Relaxed structures from a DFT study of As on Ga's site at the As core of the Lomer edge dislocation in GaAs (F-43m)

They can include metastable forms and reference structures, such as a clean host or a free molecule. Learned potentials proposed many of the starting structures, and made any amorphous part.

The defect in the dipole's cell (As281Ga279, charge -2, net moment 2 μB), relaxed in r2SCAN:
560
Lattice="19.9079 -20.1493 -2.0116 19.9108 20.1493 1.9971 0 0 16.0337" pbc="T T T"
Ga 19.968 -17.993 -0.008
As 22.06 -16.56 -0.01
As 18.109 -16.478 -0.007
Ga 24.432 -12.292 -0.013
Ga 20.452 -12.24 -0.008
Ga 16.547 -12.146 -0.007
Ga 12.632 -11.988 -0.005
As 26.505 -10.903 -0.018
As 18.533 -10.756 -0.007
As 22.461 -10.807 -0.009
As 10.616 -10.681 -0.004
As 14.638 -10.683 -0.006
Ga 8.634 -6.68 -0.003
Ga 12.598 -6.68 -0.005
Ga 16.498 -6.568 -0.007
Ga 20.369 -6.477 -0.009
Ga 24.387 -6.462 -0.007
Ga 28.424 -6.447 -0.009
Ga 32.628 -6.448 -0.01
As 10.616 -5.367 -0.004
As 6.73 -5.228 -0.003
As 14.503 -5.228 -0.005
As 30.526 -5.056 -0.005
As 18.351 -5.039 -0.006
As 22.312 -5.027 -0.006
As 26.348 -4.966 0.011
As 34.703 -4.966 0.007
Ga 9.401 -1.242 -0.005
Ga 11.833 -1.243 -0.004
Ga 5.566 -0.822 -0.003
Ga 15.668 -0.822 -0.007
Ga 1.564 -0.735 -0.003
Ga 19.67 -0.735 -0.009
Ga 23.691 -0.685 -0.009
Ga 37.362 -0.684 -0.016
Ga 27.665 -0.576 0.016
Ga 33.388 -0.574 0.013
As 19.587 -19.391 1.998
Ga 18.313 -15.075 2
Ga 22.266 -15.139 1.996
As 20.346 -13.657 1.998
As 24.351 -13.741 1.995
As 16.477 -13.521 1.998
Ga 18.532 -9.363 1.998
Ga 22.461 -9.362 1.996
Ga 26.486 -9.427 1.993
Ga 10.616 -9.339 2
Ga 14.627 -9.338 1.999
As 8.608 -8.021 2.001
As 12.624 -8.021 1.999
As 16.577 -7.936 1.998
As 20.47 -7.901 1.997
As 24.466 -7.932 1.995
As 28.485 -7.933 1.993
Ga 10.617 -4.034 2
Ga 6.853 -3.867 2.001
Ga 14.381 -3.868 1.999
Ga 18.138 -3.625 1.997
Ga 22.076 -3.59 1.996
As 30.531 -3.622 1.992
Ga 26.132 -3.454 1.995
Ga 34.921 -3.455 1.991
As 8.796 -2.516 2
As 12.437 -2.517 2
As 5.139 -2.213 2.002
As 16.094 -2.212 1.998
As 20.008 -2.14 1.997
As 23.968 -2.105 1.997
As 37.084 -2.103 1.989
As 28.003 -1.917 1.995
As 33.051 -1.916 1.992
Ga 8.192 1.91 2.002
Ga 13.043 1.91 1.999
Ga 4.068 2.103 2.003
Ga 17.167 2.103 1.997
Ga 21.175 2.156 1.997
Ga 25.081 2.241 1.995
Ga 35.973 2.243 1.991
Ga 28.798 2.66 1.995
Ga 32.254 2.659 1.992
As 10.617 3.106 2
As 6.251 3.468 2.001
As 14.983 3.468 1.998
As 19.083 3.589 1.998
As 23.034 3.67 1.996
As 26.772 3.924 1.995
As 34.28 3.923 1.991
As 30.526 4.268 1.993
Ga 8.6 7.711 1.999
Ga 12.635 7.711 1.998
Ga 16.712 7.856 1.996
Ga 20.692 7.909 1.996
Ga 24.596 8.003 1.995
Ga 28.511 8.161 1.994
As 10.618 9.227 1.997
As 14.639 9.246 1.993
As 18.682 9.342 1.997
As 22.61 9.394 1.996
As 26.505 9.466 1.995
Ga 24.646 13.582 1.994
Ga 16.757 13.687 2
Ga 20.775 13.673 1.996
As 18.832 15.123 2
As 22.792 15.11 1.997
Ga 19.965 -17.995 4.005
As 22.057 -16.561 4.001
As 18.109 -16.478 4.012
Ga 24.432 -12.292 4.003
Ga 20.452 -12.239 4.003
Ga 16.546 -12.146 4.003
Ga 12.631 -11.987 4.004
As 26.505 -10.903 4.005
As 18.533 -10.756 4.002
As 22.462 -10.807 4.001
As 10.616 -10.679 4.005
As 14.638 -10.683 4.003
Ga 8.634 -6.68 4.005
Ga 12.598 -6.679 4.003
Ga 16.498 -6.567 4.003
Ga 20.369 -6.476 4.002
Ga 24.387 -6.462 3.997
Ga 28.425 -6.447 3.995
Ga 32.628 -6.448 3.995
As 10.616 -5.366 4.004
As 6.73 -5.228 4.006
As 14.503 -5.228 4.004
As 30.526 -5.056 3.99
As 18.351 -5.039 4.001
As 22.312 -5.027 3.997
As 26.349 -4.966 3.979
As 34.703 -4.966 3.975
Ga 9.401 -1.242 4.005
Ga 11.833 -1.243 4.005
Ga 5.566 -0.822 4.008
Ga 15.667 -0.821 4.003
Ga 1.564 -0.735 4.01
Ga 19.67 -0.735 4.003
Ga 23.691 -0.685 4.003
Ga 37.363 -0.684 3.995
Ga 27.664 -0.575 3.973
Ga 33.388 -0.574 3.971
As 7.759 0.53 4.006
As 13.474 0.53 4.004
As 3.697 0.7 4.009
As 17.537 0.701 4.002
As 21.555 0.758 4.004
As 25.534 0.885 4.019
As 35.52 0.886 4.014
As 29.272 1.311 3.993
As 31.779 1.31 3.991
Ga 10.618 4.631 4.005
Ga 6.408 4.909 4.007
Ga 14.827 4.909 4.004
Ga 18.878 5.01 4.004
Ga 22.83 5.073 4.004
Ga 26.679 5.295 3.999
Ga 34.374 5.294 3.995
Ga 30.527 5.564 3.997
As 8.584 6.209 4.006
As 12.65 6.208 4.004
As 16.792 6.408 4.004
As 20.797 6.492 4.002
As 24.665 6.628 4
As 28.517 6.829 3.999
As 32.537 6.83 3.997
Ga 10.618 10.725 4.005
Ga 14.658 10.722 4.004
Ga 18.683 10.787 4.002
Ga 22.612 10.788 4
Ga 26.516 10.811 3.999
As 12.658 12.216 4.004
As 16.677 12.218 4.003
As 20.673 12.248 4.001
As 24.566 12.213 3.999
Ga 23.006 16.524 4
Ga 19.068 16.56 4.002
As 21.136 18.01 4.001
Ga 30.526 -3.349 5.914
As 19.559 -19.4 6.004
Ga 18.314 -15.074 6.014
Ga 22.264 -15.141 6.007
As 20.346 -13.656 6.009
As 24.349 -13.742 6.007
As 16.476 -13.521 6.008
Ga 18.532 -9.362 6.007
Ga 22.464 -9.36 6.004
Ga 26.495 -9.414 6.012
Ga 10.616 -9.337 6.008
Ga 14.627 -9.337 6.007
As 8.608 -8.021 6.01
As 12.624 -8.02 6.008
As 16.578 -7.936 6.008
As 20.471 -7.901 6.006
As 24.469 -7.928 6.002
As 28.495 -7.911 6.014
Ga 10.617 -4.033 6.009
Ga 6.846 -3.866 6.01
Ga 14.388 -3.866 6.008
Ga 18.159 -3.624 6.005
Ga 22.128 -3.592 6.001
Ga 26.225 -3.515 5.992
Ga 34.827 -3.515 5.988
As 8.793 -2.516 6.009
As 12.44 -2.517 6.01
As 5.125 -2.215 6.01
As 16.108 -2.215 6.006
As 20.042 -2.144 6.004
As 24.049 -2.114 5.999
As 37.003 -2.113 5.992
As 28.185 -1.99 5.961
As 32.866 -1.991 5.959
Ga 8.19 1.909 6.011
Ga 13.044 1.909 6.009
Ga 4.065 2.102 6.014
Ga 17.17 2.102 6.008
Ga 21.178 2.154 6.01
Ga 25.08 2.24 6.023
Ga 35.975 2.241 6.017
Ga 28.794 2.664 5.985
Ga 32.258 2.662 5.982
As 10.617 3.105 6.01
As 6.249 3.467 6.012
As 14.985 3.467 6.009
As 19.086 3.588 6.009
As 23.034 3.671 6.015
As 26.769 3.926 6.005
As 34.283 3.925 6.001
As 30.527 4.267 6.001
Ga 8.601 7.711 6.012
Ga 12.635 7.711 6.011
Ga 16.712 7.857 6.012
Ga 20.692 7.91 6.007
Ga 24.596 8.004 6.005
Ga 28.512 8.162 6.002
As 10.618 9.228 6.012
As 14.639 9.246 6.015
As 18.682 9.342 6.007
As 22.61 9.394 6.005
As 26.505 9.466 6.004
Ga 24.646 13.582 6.004
Ga 16.757 13.688 6.005
Ga 20.775 13.673 6.007
As 18.832 15.123 6.003
As 22.792 15.111 6.004
Ga 19.952 -18.001 8.009
As 22.048 -16.566 8.008
As 18.089 -16.493 8.01
Ga 24.433 -12.289 8.011
Ga 20.454 -12.235 8.01
Ga 16.545 -12.145 8.011
Ga 12.63 -11.985 8.012
As 26.508 -10.898 8.013
As 18.533 -10.755 8.011
As 22.464 -10.804 8.009
As 10.616 -10.677 8.013
As 14.637 -10.681 8.012
Ga 8.633 -6.679 8.014
Ga 12.599 -6.678 8.012
Ga 16.501 -6.566 8.011
Ga 20.375 -6.474 8.009
Ga 24.392 -6.464 8.006
Ga 28.483 -6.382 8.001
Ga 32.569 -6.382 8
As 10.616 -5.366 8.013
As 6.728 -5.227 8.014
As 14.505 -5.228 8.012
As 18.357 -5.038 8.01
As 22.323 -5.026 8.007
As 26.365 -4.973 8.002
As 34.687 -4.973 7.997
As 30.526 -4.853 7.967
Ga 9.4 -1.241 8.013
Ga 11.834 -1.242 8.014
Ga 5.555 -0.823 8.015
Ga 15.678 -0.823 8.011
Ga 1.542 -0.739 8.016
Ga 19.692 -0.739 8.01
Ga 23.734 -0.697 8.006
Ga 37.32 -0.696 7.999
Ga 27.805 -0.633 7.99
Ga 33.248 -0.632 7.987
As 7.753 0.527 8.014
As 13.48 0.527 8.012
As 3.683 0.696 8.017
As 17.55 0.696 8.01
As 21.584 0.749 8.01
As 25.607 0.839 8.009
As 35.447 0.84 8.003
As 29.28 1.334 8.001
As 31.771 1.333 7.998
Ga 10.618 4.63 8.015
Ga 6.408 4.909 8.017
Ga 14.828 4.909 8.014
Ga 18.88 5.008 8.015
Ga 22.829 5.074 8.017
Ga 26.682 5.297 8.007
Ga 34.371 5.297 8.003
Ga 30.527 5.563 8.005
As 8.585 6.208 8.016
As 12.65 6.208 8.015
As 16.794 6.406 8.016
As 20.797 6.493 8.013
As 24.666 6.628 8.009
As 28.519 6.831 8.008
As 32.534 6.831 8.006
Ga 10.618 10.737 8.015
Ga 14.65 10.735 8.023
Ga 18.68 10.79 8.01
Ga 22.611 10.788 8.01
Ga 26.516 10.812 8.008
As 12.649 12.238 8.026
As 16.675 12.222 8.01
As 20.672 12.248 8.01
As 24.565 12.214 8.008
Ga 22.985 16.525 8.008
Ga 19.016 16.558 8.007
As 21.102 18.006 8.008
As 19.558 -19.401 10.013
Ga 18.313 -15.075 10.006
Ga 22.262 -15.142 10.01
As 20.345 -13.657 10.01
As 24.348 -13.745 10.01
As 16.476 -13.522 10.014
Ga 18.534 -9.361 10.014
Ga 22.466 -9.359 10.013
Ga 26.507 -9.396 10.01
Ga 30.526 -9.399 10.01
Ga 10.616 -9.337 10.018
Ga 14.628 -9.337 10.016
As 8.607 -8.02 10.018
As 12.625 -8.02 10.016
As 16.579 -7.935 10.015
As 20.474 -7.9 10.013
As 24.472 -7.924 10.012
As 28.512 -7.878 10.01
Ga 10.617 -4.033 10.017
Ga 6.844 -3.866 10.018
Ga 14.39 -3.866 10.016
Ga 18.166 -3.624 10.014
Ga 22.14 -3.594 10.013
Ga 26.237 -3.521 10.012
Ga 34.816 -3.521 10.008
Ga 30.527 -3.379 10.01
As 8.792 -2.516 10.017
As 12.441 -2.518 10.017
As 5.121 -2.216 10.019
As 16.112 -2.216 10.015
As 20.052 -2.146 10.014
As 24.065 -2.116 10.013
As 36.987 -2.115 10.006
As 28.224 -2.016 10.011
As 32.828 -2.016 10.009
Ga 8.187 1.907 10.019
Ga 13.048 1.907 10.016
Ga 4.059 2.099 10.021
Ga 17.176 2.099 10.014
Ga 21.192 2.148 10.014
Ga 25.109 2.213 10.013
Ga 35.944 2.214 10.007
Ga 28.791 2.664 10.011
Ga 32.26 2.663 10.008
As 10.617 3.102 10.017
As 6.246 3.465 10.019
As 14.989 3.464 10.016
As 19.095 3.582 10.015
As 23.054 3.656 10.013
As 26.77 3.927 10.012
As 34.282 3.926 10.008
As 30.526 4.264 10.01
Ga 8.603 7.715 10.02
Ga 12.633 7.715 10.019
Ga 16.71 7.859 10.02
Ga 20.689 7.915 10.014
Ga 24.597 8.005 10.013
Ga 28.512 8.164 10.011
As 10.618 9.236 10.021
As 14.636 9.251 10.024
As 18.679 9.346 10.015
As 22.61 9.395 10.014
As 26.505 9.468 10.012
Ga 24.643 13.584 10.012
Ga 16.753 13.686 10.014
Ga 20.768 13.675 10.014
As 18.82 15.124 10.013
As 22.786 15.111 10.013
Ga 19.964 -17.996 12.012
As 22.056 -16.563 12.013
As 18.108 -16.479 12.008
Ga 24.433 -12.29 12.011
Ga 20.452 -12.239 12.016
Ga 16.546 -12.146 12.018
Ga 12.631 -11.987 12.02
As 26.507 -10.899 12.006
As 18.533 -10.756 12.017
As 22.462 -10.806 12.015
As 10.616 -10.679 12.021
As 14.638 -10.683 12.019
Ga 8.633 -6.679 12.023
Ga 12.599 -6.678 12.021
Ga 16.501 -6.566 12.019
Ga 20.375 -6.474 12.017
Ga 24.392 -6.464 12.018
Ga 28.483 -6.382 12.02
Ga 32.57 -6.382 12.019
As 10.616 -5.366 12.021
As 6.728 -5.227 12.022
As 14.505 -5.228 12.02
As 18.357 -5.038 12.019
As 22.323 -5.026 12.019
As 26.365 -4.973 12.022
As 34.687 -4.973 12.018
Ga 9.4 -1.242 12.021
Ga 11.834 -1.242 12.021
Ga 5.555 -0.824 12.023
Ga 15.678 -0.823 12.019
Ga 1.542 -0.739 12.025
Ga 19.692 -0.74 12.018
Ga 23.734 -0.697 12.021
Ga 37.319 -0.696 12.013
Ga 27.805 -0.633 12.032
Ga 33.248 -0.632 12.03
As 7.753 0.526 12.022
As 13.48 0.526 12.02
As 3.683 0.696 12.024
As 17.551 0.696 12.018
As 21.584 0.748 12.018
As 25.608 0.838 12.016
As 35.446 0.839 12.011
As 29.28 1.334 12.022
As 31.771 1.333 12.019
Ga 10.618 4.63 12.02
Ga 6.408 4.908 12.022
Ga 14.828 4.908 12.019
Ga 18.881 5.006 12.017
Ga 22.829 5.074 12.01
Ga 26.682 5.297 12.017
Ga 34.37 5.296 12.013
Ga 30.527 5.562 12.015
As 8.585 6.208 12.021
As 12.65 6.207 12.02
As 16.796 6.404 12.019
As 20.797 6.493 12.014
As 24.666 6.628 12.016
As 28.519 6.83 12.014
As 32.534 6.831 12.012
Ga 14.637 10.753 12.021
Ga 18.677 10.791 12.019
Ga 22.609 10.789 12.017
Ga 26.515 10.812 12.016
As 16.671 12.225 12.02
As 20.669 12.25 12.018
As 24.564 12.214 12.016
As 12.632 12.271 12.021
Ga 22.978 16.525 12.017
Ga 19.004 16.556 12.019
As 21.092 18.003 12.018
As 30.526 -4.854 12.052
As 19.587 -19.391 14.019
Ga 18.313 -15.076 14.019
Ga 22.265 -15.14 14.018
As 20.346 -13.658 14.02
As 24.35 -13.742 14.016
As 16.477 -13.522 14.022
Ga 18.533 -9.363 14.021
Ga 22.463 -9.361 14.02
Ga 26.494 -9.415 14.008
Ga 10.616 -9.339 14.025
Ga 14.627 -9.338 14.023
As 8.607 -8.022 14.026
As 12.624 -8.021 14.024
As 16.578 -7.937 14.023
As 20.471 -7.902 14.021
As 24.468 -7.929 14.021
As 28.495 -7.911 14.005
Ga 10.616 -4.034 14.026
Ga 6.846 -3.866 14.026
Ga 14.388 -3.866 14.024
Ga 18.16 -3.624 14.023
Ga 22.128 -3.592 14.024
Ga 26.225 -3.516 14.032
Ga 34.827 -3.515 14.028
As 8.793 -2.516 14.025
As 12.44 -2.517 14.025
As 5.125 -2.215 14.028
As 16.108 -2.215 14.024
As 20.042 -2.144 14.023
As 24.049 -2.114 14.028
As 37.003 -2.113 14.02
Ga 8.19 1.908 14.025
Ga 13.045 1.908 14.023
Ga 4.065 2.101 14.026
Ga 17.17 2.101 14.02
Ga 21.18 2.152 14.018
Ga 25.08 2.24 14.003
Ga 35.974 2.24 13.997
Ga 28.794 2.663 14.038
Ga 32.258 2.662 14.035
As 10.617 3.103 14.024
As 6.249 3.466 14.025
As 14.985 3.466 14.023
As 19.088 3.586 14.021
As 23.034 3.67 14.011
As 26.769 3.925 14.019
As 34.283 3.924 14.015
As 30.526 4.266 14.019
Ga 8.603 7.715 14.023
Ga 12.633 7.714 14.022
Ga 16.711 7.858 14.02
Ga 20.691 7.91 14.02
Ga 24.596 8.003 14.02
Ga 28.512 8.162 14.019
As 10.618 9.235 14.021
As 14.636 9.25 14.017
As 18.681 9.343 14.021
As 22.61 9.394 14.02
As 26.505 9.466 14.019
Ga 24.643 13.584 14.02
Ga 16.753 13.686 14.026
Ga 20.768 13.675 14.022
As 18.82 15.124 14.025
As 22.786 15.111 14.022
Ga 30.527 -3.35 14.106
As 28.185 -1.991 14.061
As 32.866 -1.99 14.059
As 7.759 0.529 16.031
As 13.474 0.529 16.028
As 3.697 0.7 16.032
As 17.537 0.7 16.025
As 21.556 0.757 16.025
As 25.534 0.885 16.006
As 35.52 0.886 16.001
As 29.272 1.311 16.029
As 31.779 1.31 16.027
Ga 10.618 4.63 16.028
Ga 6.408 4.909 16.029
Ga 14.827 4.909 16.026
Ga 18.878 5.008 16.025
Ga 22.83 5.073 16.022
Ga 26.679 5.295 16.024
Ga 34.374 5.294 16.021
Ga 30.527 5.564 16.023
As 8.585 6.208 16.027
As 12.65 6.208 16.026
As 16.793 6.406 16.025
As 20.797 6.491 16.024
As 24.665 6.628 16.024
As 28.517 6.829 16.023
As 32.537 6.829 16.021
Ga 10.618 10.736 16.028
Ga 14.65 10.734 16.019
Ga 18.681 10.788 16.027
Ga 22.611 10.787 16.024
Ga 26.516 10.81 16.024
As 12.649 12.237 16.016
As 16.675 12.221 16.029
As 20.672 12.248 16.025
As 24.565 12.213 16.024
Ga 22.984 16.525 16.026
Ga 19.016 16.558 16.031
As 21.102 18.006 16.027
